| formula | space group | case | theory | lattice parameter along the a axis [Å] | unit cell dimension b [Å] | c-axis length [Å] | ρ_calc [g/cm3] | nearest-neighbor distance averaged over all atoms [Å] | smallest first-neighbour distance of silicon [Å] |
|---|---|---|---|---|---|---|---|---|---|
| GeSi₃O₈ | C2, no. 5 | +0.8% isotropic strain within the (001) plane | LDA | 7.004 | 6.994 | 6.832 | 2.827 | 1.623 | 1.609 |